DFT results

harmonic transition-state theory on RPBE//rev-vdW-DF2 gives the dissociation of Al(N(CH$_3$)$_2$)F$_2$* into AlF$_2$* and N(CH$_3$)$_2$* on Al-terminated Ni$_2$Al$_3$(10$\bar{1}$1) (remark: the barrier may be far too high, as the path may not begin at the reactant's lowest pose) a log10 of the forward rate constant in s⁻¹ (200 °C) of 2.1, a log10 of the forward rate constant in s⁻¹ (300 °C) of 4.1, a log10 of the forward rate constant in s⁻¹ (400 °C) of 5.4, a log10 of the backward rate constant in s⁻¹ (300 °C, per site at unit coverages) of 5.4 and a log10 of the reaction probability per collision from the gas (300 °C) of 0.0.
DFT-r2SCAN predicts that an O vacancy near the interface of amorphous La2O3 on amorphous SiO2 (1.6 Å into the amorphous SiO2 from interface 1) (remark: one site in one model; shallow levels aren't counted; the defect moves or rebonds away from this site) has a stable charge with the Fermi level at the VBM of amorphous La2O3 of 2 e and a stable charge with the Fermi level at the CBM of amorphous La2O3 of 0.00 e.
DFT-r2SCAN predicts that an In atom (bonded to 5 O; 3.87 Å from the defect) at an O vacancy (charge +2; the missing O was bonded to 2 In and 1 Zn; nearest metals In at 2.4 Å, Zn at 2.5 Å, In at 2.6 Å, In at 3.3 Å and In at 3.6 Å) in amorphous In-Ga-Zn oxide (In:Ga:Zn = 10:1:1) (remark: not checked against measurements; a learned potential made the glass; the structure isn't a minimum in HSE06; includes a lasting rearrangement of the glass; without the cell's charged background, about 0.2 eV higher per unit of positive charge; with the core hole its sign may differ) has an initial-state In 1s binding-energy shift (relative to its element's mean in the defect-free film) of 0.17 eV and an initial-state In 1s binding-energy shift (relative to the same atom without the defect) of -0.07 eV.
DFT-r2SCAN gives an O atom (bonded to 1 In and 2 Zn; 2.88 Å from the defect) at an O vacancy holding two H (charge +2; as one H on metal and a hydroxyl; the missing O was bonded to 4 Zn; nearest metals Zn at 1.8 Å, Zn at 2.1 Å, Zn at 2.7 Å, Zn at 2.9 Å and Ga at 3.5 Å) in amorphous In-Ga-Zn oxide (In:Ga:Zn = 1:3:6) (remark: not checked against measurements; a learned potential made the glass; without the cell's charged background, about 0.2 eV higher per unit of positive charge; with the core hole its sign may differ) an initial-state O 1s binding-energy shift (relative to its element's mean in the defect-free film) of -0.59 eV and an initial-state O 1s binding-energy shift (relative to the same atom without the defect) of 0.06 eV.
r2SCAN+rVV10 gives the band of the Si-O stretch of OH bonded to Si (mixed with the motion of the slab's own bonds; 2 modes per cell) at the reacting site after the step O-HfI3* + H2O → O-HfI2(OH)* + HI (earlier: HfI4 binds at O-H and loses I as HI) on SiO$_2$(101) (α-cristobalite, 4.9 single silanols/nm²) (simulation cell of 1.6 nm²) (remark: such values missed their lab check in r2SCAN+rVV10; the product may have lower forms) a harmonic wavenumber of the band's lowest mode of 961 cm-1, a harmonic wavenumber of the band's highest mode of 985 cm-1, a harmonic wavenumber (as seen by a field normal to the surface) of 967 cm-1 and a harmonic wavenumber (as seen by a field parallel to the surface) of 980 cm-1.
DFT-r2SCAN predicts that an O atom (bonded to 3 In; 3.06 Å from the defect) at an O vacancy holding one H (charge +1; as H on metal; the missing O was bonded to 4 In; nearest metals In at 2.3 Å, In at 2.4 Å, In at 2.5 Å, In at 2.6 Å and In at 3.5 Å) in non-crystalline In$_2$O$_3$ (remark: such values missed their lab check; a learned potential made the glass) has a quadrupole coupling C_Q of ¹⁷O of 4.81 MHz and a field-gradient asymmetry η of 0.51.
DFT-PBEsol gives the band of the symmetric C-H stretch of CH3 bonded to Zn (one mode per cell) at the reacting site after the step Zn(CH3)2(g) + H* → ZnCH3* + CH4(g) (at a surface P atom; with one H on each dimer) on H-terminated In$_{0.5}$Ga$_{0.5}$P(001)-(2×2) (simulation cell of 1.3 nm²) (remark: the product may have lower forms) a mean length of the stretching bonds of 1.102 Å.
r2SCAN on HSE06 geometries predicts that Y on Hf's site in HfSiO4 [I41/amd] (charge 0, spin 1/2, about C1 symmetry, nucleus: O with 1 Si at 1.64 Å and 2 Hf at 2.14 to 2.26 Å, 2.66 Å from the atom with the most spin) (remark: the defect's images may have set the spin's place; in a test radical the isotropic part was over 25% off the all-electron value) has an isotropic ¹⁷O hyperfine coupling a of -5.63 MHz and an axial ¹⁷O hyperfine coupling b (A∥ = a + 2b) of -2.95 MHz.
HSE06-D3(BJ) on r2SCAN+rVV10 geometries gives a single Se atom on suspended monolayer h-BN with a tetravacancy formed by removing one N and its three nearest neighbours, its 6 edge atoms substituted by O (at the maximum of the minimum-energy path through the sheet) a net spin moment of 2 μB and a calculated gap between the filled and empty levels at Γ (in a periodic sheet of 68 atoms) of 2.95 eV.
r2SCAN+rVV10 predicts that a surface O atom (bonded to Ga, and to C of the adsorbate; 0.1 Å below the adsorbate-free surface's top heavy atom) beside reacted hexafluorobutadiene (split into F (on Ga) and C4F5 (on Ga and O)) on bare (010) β-Ga$_2$O$_3$ (adsorbed at a surface density of 0.73 × 10¹⁴ per cm²) (remark: the surface is metastable, as it has a lower form; other products may be lower) has a bond length O-Ga of 2.10 Å and a bond length O-C (to the adsorbate) of 1.22 Å.
harmonic transition-state theory on RPBE//rev-vdW-DF2 predicts that the reaction CH3OH* → CH3* + OH* on Ir(211) precovered with 1.6 (MeCp) per nm² (1.82 nm² cell) (remark: a lower path, on which other bonds change too, may exist) has a log10 of the forward rate constant in s⁻¹ (200 °C) of -2.8, a log10 of the forward rate constant in s⁻¹ (300 °C) of -0.1, a log10 of the forward rate constant in s⁻¹ (400 °C) of 1.9, a log10 of the backward rate constant in s⁻¹ (300 °C, per site at unit coverages) of -10.3 and a log10 of the reaction probability per collision from the gas (300 °C, if the layer doesn't block it) of -16.3.
r2SCAN ΔSCF gives an Al atom (bonded to 4 O at 1.78 to 1.90 Å and 1 Mo at 3.14 Å; 2.2 Å from the defect's centre; 2.4 Å into the amorphous Al2O3 from the electrode's outer plane) at an O vacancy (1.2 Å outside the electrode's outer plane) in a stack of a-Al$_2$O$_3$ between two Mo(110) contacts (6.2 extra O/nm²) (remark: atoms' shifts narrowly missed their lab check; one small model of the interface; the stack has a lower, rebuilt form; the shift's zero is unsure by a few tenths of an eV; the frozen core made Al's shifts 12% off in test molecules) a core-level Al 2p binding-energy shift (relative to the mean line 3 to 5.5 Å from the metal in the amorphous Al2O3 without the defect) of -1.14 eV.